Cd₄MgSe₂Te₃ (I4̄m2); PET-MAD-S 1.6 (machine-learned potential); formation energy: -0.8 eV per atom